At the hybrid DFT (HSE06) level, CsLa₄Sb₃SeS [R3m, rhombohedral] shows a magnetic moment of 0.0 Bohr magnetons per atom.